According to LAK ΔSCF on r2SCAN geometries, a hydroxyl's O at interstitial H (charge +1) in amorphous indium-zinc oxide (1:5 In:Zn) (remark: a learned potential made the glass; without the cell's charged background, about 0.2 eV higher per unit of positive charge; some sites include a lasting rearrangement of the glass) has an O 1s XPS binding-energy shift from the element's mean in the defect-free film (27-site average) of 1.63 eV, an O 1s chemical shift with respect to the average O 1s binding energy in the defect-free film, lowest of 27 sites of 0.90 eV, an O 1s chemical shift with respect to the average O 1s binding energy in the defect-free film, highest of 27 sites of 2.64 eV, an O 1s XPS binding energy shift from the oxygen average of the defect-free film, mean of the 6 sites coordinated to 1 In and 2 Zn of 1.68 eV and a mean O 1s core-level binding-energy shift over the 19 sites bonded to 3 Zn (relative to the O mean in the defect-free film) of 1.67 eV. At the r2SCAN ΔSCF on HSE06 geometries level, an O atom (bonded to 2 Al at 1.73 to 1.75 Å with an angle of 98°; 1.6 Å from the defect's centre; 2.7 Å into the amorphous Al2O3 from the interface) at an O vacancy (charge +2; 1.2 Å into the amorphous Al2O3 from the interface) in a stack of amorphous Al2O3 film on amorphous InGa3Zn2O8 (remark: atoms' shifts narrowly missed their lab check; one small model of the interface; includes a wider rearrangement of the stack; atoms move off their sites) shows a defect-induced shift in the O 1s binding energy of the same atom of 0.69 eV. At the HSE06 ΔSCF on r2SCAN+rVV10 geometries level, an O atom (in C8H24N4O3Ta; bonded to H and O) of the adsorbed product of the step O-Ta(NMe2)4* + O3 → O-Ta(NMe2)3(NMeCH2-OOOH)* (earlier: Ta(NMe2)5 binds at O-H and loses NMe2 as HNMe2) on silanol-terminated SiO2 (α-cristobalite, (101) face) with 4.9 single ≡Si–OH sites per nm² (at a coverage of 0.61/nm²) (remark: not checked against measurements; the product may have lower forms; less sure, as electrons probably drifted into a level that the hole pulls down) shows a chemical shift ΔEb of the oxygen 1s binding energy relative to oxygen bonded to oxygen in O3 vapour of -2.13 eV. At the r2SCAN ΔSCF on r2SCAN+rVV10 geometries level, an O atom (bonded to C, and to 3 La of the surface) of intact adsorbed Mo(CO)6 on pristine (0001) facet of hexagonal-phase La2O3 (at a coverage of 0.83/nm²) (remark: its lab check passed, but had no case like this; the substrate's O line converged slowly; a bond of the surface opens; a little less sure, as it converged slowly) shows an EB(O 1s) − EB(substrate O 1s) of 2.47 eV and a final-state contribution to the O 1s core-level shift relative to the substrate peak of 0.68 eV. At the r2SCAN ΔSCF level, Ni on Ti's site in rutile TiO2 (P42/mnm) (charge 0, atom: O with 1 Ni at 1.89 Å and 2 Ti at 1.93 to 2.00 Å, 1.9 Å from the defect) (remark: such values missed their lab check; metastable, as the same atoms form a lower defect; the ground state's spin is unsure) shows an O 1s core-level shift (CLS) referenced to the ideal bulk crystal of 0.04 eV, an initial-state O 1s binding-energy shift with respect to the pristine crystal of 0.37 eV and a final-state contribution to the O 1s core-level shift relative to the perfect crystal of -0.33 eV. According to r2SCAN ΔSCF, an O atom (of a hydroxyl; neighbours Ga at 1.93 Å (which has 5 O), Ga at 1.93 Å (4 O); H at 0.970 Å; 0.97 Å from the defect) at interstitial H (charge +1; as a hydroxyl; nearest metals Ga at 2.5 Å, Ga at 2.5 Å, Zn at 2.9 Å, In at 3.0 Å and In at 4.0 Å) in In-Ga-Zn oxide (amorphous, 1:2:1 metal atomic ratio) (remark: a learned potential made the glass; includes a lasting rearrangement of the glass; without the cell's charged background, about 0.2 eV higher per unit of positive charge) has an O 1s chemical shift in binding energy, referenced to the average of all O sites in the defect-free film of 2.10 eV. At the PBEsol ΔSCF on HSE06 geometries level, an O atom (bonded to 2 Si at 1.61 to 1.62 Å with an angle of 153°; 2.5 Å from the defect's centre; 4.9 Å into the amorphous SiO2 from the other interface) at an O vacancy (charge 0; 5.5 Å into the amorphous SiO2 from the interface) in a stack of SiO2/Si0.75Ge0.25(110) strained to Si (remark: atoms' shifts narrowly missed their lab check; one small model of the interface) shows a defect-induced shift in the O 1s binding energy of the same atom of -0.12 eV, a ΔEB^initial(O 1s) vs. the same atom without the defect of 0.14 eV and a final-state term of ΔEB(O 1s) relative to the same atom in the defect-free model of -0.26 eV. At the PBEsol ΔSCF on r2SCAN geometries level, the complex formed by an O-for-C substitution and a N-for-C substitution (OC–NC) in 4H-silicon carbide (P6_3mc, hexagonal) (4H polytype, charge -1, on the C site with 4 Si at 1.89 Å and the C site with 4 Si at 1.88 to 1.90 Å, atom: O with 2 Si at 1.64 to 1.66 Å, part of the defect) (remark: such values missed their lab check) shows an O 1s BE shift referenced to the oxygen-on-carbon defect with charge +2 of -3.47 eV.